First-principles data

amorphous HfO2 with 6.7 OH per nm², reaction O-[C3H9Si]* + Hf(NEtMe)4 → O-Hf(NEtMe)3* + [C3H9Si]NEtMe (Hf(NEtMe)4 = tetrakis(ethylmethylamido)hafnium) at a full inhibitor layer of (dimethylamino)trimethylsilane (bound by SiMe3(NMe2) + H* → SiC3H9* + C2H7N; 2.5 per nm²), 1.19 nm² cell, gas at 10 Pa by transition-state theory on rev-vdW-DF2//r2SCAN+rVV10 (remark: not checked against measurements; one patch of a glass that a learned potential made; with estimated vibrations) → log10 of the rate constant of the reaction from the adsorbed state in s⁻¹ (250 °C) -18.8